the reaction Ir(CH2CHCHCH2)(Cp)* → Ir(Cp)* + CH2CHCHCH2* on Ir(211) precovered with 7.7 NH per nm², 1.82 nm² cell by optB88-vdW//rev-vdW-DF2 (remark: the same calculation in rev-vdW-DF2 missed its lab check on clean surfaces' barriers; the barrier may be too high, as the path starts above the reactants' lowest state; any barrier to entering the layer is left out) => ETS relative to the gas-phase reactant -1.69 eV
lone niobium atom on a free-standing one-layer 1H-WSe2 membrane with a top-side Se vacancy dimer, at its adsorption site for approach from above by r2SCAN+rVV10 => electrons lost by Nb according to Bader charge analysis 0.83 e, Hirshfeld magnetic moment of Nb 0.26 Bohr magnetons, total spin moment of the cell 1 Bohr magnetons, shortest Nb-W distance 2.52 angstrom, shortest Nb-Se distance 2.75 angstrom
cubic diamond (C), point defect Li_{C}, charge 0, spin 3/2, about C3v symmetry, nucleus: C with 4 C at 1.53 to 1.55 Å, 2.33 Å from the atom with the most spin, mean of 3 alike by HSE => ¹³C isotropic hyperfine parameter a_iso 11.2 MHz, dipolar part of the ¹³C hyperfine interaction, (A∥ − A_iso)/2 2.08 MHz, integrated spin magnetization in the atom's Voronoi volume 0.044 electrons, integrated s spin density inside the atomic PAW sphere 0.005 electrons, spin-up minus spin-down p occupation in the atom's PAW sphere 0.029 electrons
FSG (SiOF) with 7 at.% F (modeled as Si36F8O68), reaction Si-O + HBr → Si-Br + H-O of one molecule with one Si-O bond, for one 1.62 Å bond between the attacked Si (bound to 1 F, 3 O) and the leaving O (bound to 2 Si, bond angle 122°), selected for a low-energy transition state by PBE0-D3(BJ) on r2SCAN+rVV10 geometries (remark: not checked against measurements; the glass is a bond-switching model) => reactant complex energy with respect to the isolated molecule and the empty glass 0.04 eV
cubic Al1 Os1 (Pm-3m), vacancy-mediated Zr diffusion, starting from an Zr_Os–V_Os pair, whose minimum-energy arrangement puts Zr on the Al sublattice by r²SCAN (remark: not checked against measurements; an upper bound; activation energies built on it missed their lab check) => Em (3D) 3.29 eV, E_saddle,max (solute hops) − E_min (solute–vacancy pair) 1.74 eV
amorphous GaZnO_x (Ga/Zn = 5/1), Ga atom (neighbours O at 1.83, 1.85 and 1.90 Å; H at 1.56 Å; nearest metal Ga at 2.94 Å; 1.56 Å from the defect) at an O vacancy holding one H (charge +1; as H on metal; the missing O was bonded to 2 Ga and 1 Zn; nearest metals Ga at 1.7 Å, Zn at 2.0 Å, Ga at 2.5 Å, Ga at 2.8 Å and Ga at 3.2 Å) by HSE06 on r2SCAN geometries (remark: such values missed their lab check; a learned potential made the glass; the sign means little, as η is near 1) => quadrupole interaction constant C_Q of the ⁷¹Ga nucleus -16.4 MHz, quadrupolar asymmetry 0.94
the reaction AlH(CH3)2F* → Al(CH3)2F* + H* on Al/Ru-terminated RuAl(110) by RPBE//rev-vdW-DF2 (remark: the saddle has no imaginary mode on a rigid slab; the saddle is mainly another motion than the bond's breaking) => energy barrier for the surface reaction from the adsorbed initial state 0.01 eV
cation-codoped polar orthorhombic Hf0.5Zr0.5O2 containing Y (12.5% of cation sites) and W (6.25% of cation sites), zero stress, single Hf13Zr13Y4W2O64 SQS, homogeneous polarization switching via the tetragonal phase by r²SCAN (remark: not checked against measurements) => energy barrier to polarisation reversal, ΔEb 22.6 meV per formula unit, ΔE between final and initial polarization states, E_final − E_initial, with dopants kept on their original sites 2.3 meV per formula unit, ½ΔP on switching, c-axis component 46.2 μC/cm²
a-In–Ga–Zn–O with cation ratio In:Ga:Zn = 1:3:6, O atom (bonded to 2 Ga and 1 Zn; to 2 Ga and 2 Zn without the defect; 2.70 Å from the defect) at interstitial H (charge -1; as a hydroxyl; nearest metals Zn at 2.4 Å, Ga at 2.4 Å, Ga at 2.6 Å, Ga at 2.8 Å and Zn at 3.1 Å) by r²SCAN (remark: such values missed their lab check; a learned potential made the glass; metals trap two of the electrons, and in HSE06 such forms are almost never as stable as charge +1) => C_Q(¹⁷O) 4.08 MHz, quadrupolar asymmetry 0.61
wurtzite AlN, Sc_{Al}-N_{i} associate, charge +2, spin 1/2, about Cs symmetry, nucleus: Sc with 6 N at 2.00 to 2.34 Å, part of the defect, 2.33 Å from the atom with the most spin by HSE (remark: not checked against measurements) => e²qQ/h of ⁴⁵Sc -46.2 MHz, η_EFG 0.04
outdiffusion of atomic oxygen at the aluminum/rhodium-terminated RhAl(110) surface, O_sub → O_ads at 1.3 atoms nm⁻², minimum-energy sites, subsurface site taken within the first 2.15 Å by RPBE + harmonic transition-state theory on rescaled rev-vdW-DF2 geometries and vibrations (remark: not checked against measurements) => decimal logarithm of the rate constant k in reciprocal seconds at 200 °C 11.5, decimal logarithm of the rate constant k in reciprocal seconds at 300 °C 11.7, decimal logarithm of the rate constant k in reciprocal seconds at 400 °C 11.8
CuAu-I ordered InGaAs2 (P-4m2), point defect Cu_{Ga}, M_tot = 1 μ_B at q = -1, M_tot = 0 μ_B at q = -2 by HISS (remark: this method missed its lab check) => (-1/-2) thermodynamic transition level above the valence band edge 0.53 eV, (-1/-2) thermodynamic transition level below the conduction band edge 0.42 eV
hexagonal GaN, Sn_{Ga}-v_{Ga} associate, charge +1, spin 3/2, about Cs symmetry, nucleus: N with 3 Ga at 1.93 to 1.94 Å, with the most spin, mean of 2 alike by HSE (remark: the ground state is unsure) => a_iso(¹⁴N) 11.9 MHz, ¹⁴N anisotropic hyperfine constant b (A∥ = a + 2b) 13.0 MHz, ¹⁴N quadrupole coupling constant e²qQ/h 4.34 MHz, η_EFG 0.03, integrated spin magnetization in the atom's Voronoi volume 0.866 electrons, integrated s spin density inside the atomic PAW sphere 0.024 electrons
Mo on the Si site at the coincidence interface between tetragonal WSi2(110) and Ti-terminated TiN(111), 1 solute per 0.71 nm², 4:9 surface unit cell match, twist angle 0.2°, TiN strain 1.2% and 0.4% by GGA-PBEsol (remark: not checked against measurements; an idealized interface, with no sites tried inside the TiN) => energy of the solute at its most stable segregation site minus that on a substitutional site in bulk WSi2 -2.50 eV
alpha-Al2O3, point defect Os_{Al}, charge 0, spin 1/2, about C3 symmetry, nucleus: Al with 6 O at 1.84 to 2.03 Å, 2.69 Å from the atom with the most spin by PBEsol on HSE06 geometries => e²qQ/h of ²⁷Al 4.50 MHz, integrated spin magnetization in the atom's Voronoi volume 0.005 electrons
Sn-doped polar orthorhombic Hf0.5Zr0.5O2 (Pca2₁) with Sn on 6.25% of cation sites, 0% biaxial strain relative to the polar phase's (001) plane, lowest-energy orientation for this phase, one Hf15Zr15Sn2O64 SQS cell by r²SCAN (remark: not checked against measurements) => theoretical energy band gap (counting any defect levels) 4.3 eV
Si(100)-2×1 fully terminated by H–Si–Si–H dimers, reaction Si-H* + Zr(NEtMe)4 → Si-NEtMe* + ZrH(NEtMe)3 (ligand's swap with surface hydrogen), slab area 1.18 nm² per cell by HSE06-D3(BJ)//r2SCAN+rVV10 (remark: its k-points omit Γ, so the gap may be too wide) => theoretical thin-slab band gap with surface states for the starting surface 2.12 eV, ε_HOMO of the starting slab relative to the vacuum level -5.51 eV, slab LUMO energy relative to vacuum before the reaction step -3.39 eV, theoretical thin-slab band gap including surface states after the reaction and removal of any gaseous product 2.01 eV, E_HOMO − E_vac of the slab after the reaction step with any gaseous product removed -5.11 eV, lowest unoccupied eigenvalue of the final-state slab (E_vac = 0, any gas-phase product removed) -3.09 eV
4H-SiC (P6_3mc), point defect Er_{Si}, 4H, Si(k) site, charge state +1, 2 unpaired electrons by r2SCAN + T-matrix (remark: not checked against measurements; the defect's scattering is probably a little low; a charged defect's resonance can depend on the cell's size; leaves out scattering by the defect's spin or reorientation; rough, as its electronic state depends on the k-points; sensitive to a small gap between the defect's levels) => lowest resonance frequency in phonon scattering from the phase shifts, including broad resonances 2.6 THz
Ge at the Ru(0001)/Si-terminated 3C-SiC(111) coincidence interface, most compressed Ru site, solute density 1/0.76 nm⁻², coincidence cell 4:3, twist 30°, ε(SiC) = 1.4%, 1.4% by r²SCAN (remark: not checked against measurements; an idealized interface, with no sites tried inside the SiC) => segregation energy relative to a substitutional site in bulk Ru (negative = favorable segregation) 0.12 eV
clean Pt(111), ordered monolayer of the alkyne C10H18 (R-C≡CH → RCC* + ½ H2, R = octyl), surface density 5 molecules per nm², 1 in each cell by rev-vdW-DF2 (remark: this kind of calculation missed its lab check; such changes were mostly too negative) => work-function modification Δϕ due to the coating -2.29 eV
defect complex of an oxygen vacancy and an added chlorine atom near the a-La2O3/a-SiO2 heterointerface, 1.8 angstroms inside the La2O3 (amorphous) from interface 1 by HSE (remark: one site in one model; a nearby site is lower; a lower state of another sort isn't counted; includes a wider rearrangement of the stack; not checked against measurements) => energy gain on capture of a free Cl atom (positive if bound) without change of the charge state +1 5.53 eV
Ru(10-10) with 1.1×10¹⁴ cm⁻² F adsorbed on the terrace, etch step *RuO2F + *F → RuO2F2(g) (the Ru is an adatom, and takes F from the terrace), 0.92 nm^2 surface supercell by r2SCAN+rVV10 (remark: r2SCAN+rVV10's magnetism here may be an artefact) => Ru-F separation at the saddle point (bond formed in the reaction) 2.72 angstrom, Ru–F distance at the saddle point, shorter of two bonds broken by the reaction 2.00 angstrom, Ru-F distance at the transition state, a bond that the reaction breaks, longer of two 2.61 angstrom, lower bound on the imaginary frequency of the transition state 149 cm⁻¹
rhombohedral perovskite LaAlO3, point defect Zn_{Al}, minimum-energy configuration at every charge state by DD-r2SCAN (remark: rough, as the host's stress is far from linear; the supercell may bias an open shell's anisotropy; not checked against measurements) => lowest of the three principal elastic dipole components, charge +1, Fermi level pinned to the VBM (positive = lattice dilation) 4.1 eV, intermediate principal value of the elastic dipole tensor (positive = expansive) for charge state +1, Fermi level at the VBM 10.4 eV, largest principal value of the elastic dipole tensor in charge state +1 with the Fermi level at the VBM (positive for lattice expansion) 13.6 eV
cubic Cu (Fm-3m), randomly distributed substitutional Rh on Cu sites, 12.0 for every 100 atomic sites of the perfect crystal by LDA on PBEsol geometries => density of states at the Fermi level 0.41 states/(eV atom)
amorphous Ga-Zn oxide (Ga:Zn = 2:1), Ga atom (bonded to 4 O; 3.74 Å from the defect) at an O vacancy with one H 2.6 Å away (charge -1; as H on metal; the missing O was bonded to 3 Ga; the metals nearest to the vacant site are Ga at 1.4 Å, Ga at 1.6 Å, Ga at 2.2 Å, Ga at 3.4 Å and Zn at 3.4 Å) by r²SCAN (remark: such values missed their lab check; a learned potential made the glass; metals trap two of the electrons) => quadrupole interaction constant C_Q of the ⁷¹Ga nucleus 9.9 MHz, quadrupolar asymmetry 0.29
hydroxylated monoclinic HfO2(001), with 7.6 bridging OH per nm², Zr atom (in C9H17N2Zr; bonded to H, 2 N and 6 C, and to 3 O of the surface) of the adsorbed product of the step O-H* + ZrCp(NMe2)3 → O-Zr(C5H5)(NMe2)2* + HNMe2, coverage 0.95 per nm² by r2SCAN+rVV10 (remark: the product may have lower forms) => Zr–H bond length 2.27 angstrom, shortest Zr–N bond length 2.30 angstrom, largest bonded Zr–N distance 2.45 angstrom, shortest Zr–C bond length 2.56 angstrom, largest bonded Zr–C distance 2.67 angstrom, smallest r(Zr–O) to a substrate atom 2.11 angstrom
Si–O bond cleavage in the zirconium silicate cluster model SiF3–OZr(OH)3 by F⁻ in aqueous solution, microsolvated by 3 extra waters, 1 mol/L etchant, associative route by ωB97M-V/SMD//B3LYP-D4 (remark: this method missed its lab check; the metal has fewer neighbors than in many solids, so may react far more easily than its film; the metal may hold too few waters; forms with a further bridge, which can be much lower, were left out) => Gibbs free energy of activation ΔG‡ at 25 °C for the greatest climb from the reactants or any previously reached minimum 38.7 kJ mol⁻¹, log10 of the Eyring rate constant per bond (s⁻¹) at 25 °C and 1 M etchant 6.0
Hf1 O4 Zr1 (Pc), Mg_{Hf}-Sr_{Hf} associate, polar orthorhombic phase, Hf and Zr in alternate (001) planes, charge -1, spin 1/2, about C1 symmetry, nucleus: Mg with 7 O at 1.92 to 2.31 Å, part of the defect, 2.13 Å from the atom with the most spin by HSE (remark: this charge is never the stable one; the isotropic part lacks core polarization) => ²⁵Mg Fermi contact term a_iso 2.22 MHz, ²⁵Mg axial hyperfine parameter b (A∥ = a + 2b) -0.25 MHz
amorphous In-Ga-Zn oxide (In:Ga:Zn = 3:1:1), O atom (bonded to 4 In at 2.23 to 2.30 Å), defect-free, quenched sample 7 by LAK on r2SCAN geometries (remark: such values missed their lab check; a learned potential made the glass) => C_Q(¹⁷O) 2.38 MHz
bilayer of H-WSeTe (Se-W-Te from the bottom) sliding from AbA BaB to AbA CbC stacking, registry given bottom first, anions in caps by r2SCAN+rVV10 (remark: not checked against measurements) => magnitude of the electrostatic potential step across a lone H-WSeTe layer on this lattice 0.748 V, change in the vacuum-to-vacuum electric potential difference, top minus bottom -42.7 mV, switchable 2D polarization (half the absolute change in out-of-plane dipole moment per unit area) 0.189 pC/m, interlayer binding energy Eb (AbA BaB stacking) 22.54 meV Å⁻², interlayer sliding barrier starting from the AbA BaB configuration 32.92 meV per unit cell, activation energy per unit area for sliding away from the AbA BaB registry 3.252 meV Å⁻²
a-In–Ga–Zn–O with cation ratio In:Ga:Zn = 5:1:6, In atom (bonded to 6 O at 2.09 to 2.40 Å), quenched structure 7, no defects by LAK on r2SCAN geometries (remark: such values missed their lab check, which had only other elements; a learned potential made the glass) => ¹¹⁵In quadrupolar coupling constant C_Q -111 MHz
HfS2 (P-3m1) with Ta on 2.08% of the Hf sites (3.1×10²⁰ cm⁻³), bulk layered crystal, periodic array of neutral dopants, at the undoped r2SCAN+rVV10 lattice, no spin-orbit coupling by TASK on r2SCAN+rVV10 geometries (remark: not checked against measurements; one dopant per cell can't show mixed charge states) => number of free carriers per dopant atom in the host bands 0.00